effective-mass theory with HSE06 parameters and dopant level predicts that GaP containing 2×10¹³ Mg atoms/cm³ and strained by +0.6% has a binding energy of 43.5 meV.

VASP (r2SCAN) predicts that GaAs containing 2×10¹³ Ge atoms/cm³ and strained by +0.315% has a binding energy of 28.0 meV, an RMS radius of 3.54 nm and a dopant freeze-out temperature of 38.3 K.

VASP (PBEsol) gives −0.3%-strained Si with [Al] = 1 × 10¹⁴ cm⁻³ a binding energy of 42.8 meV, an RMS radius of 2.62 nm and a dopant freeze-out temperature of 60.4 K.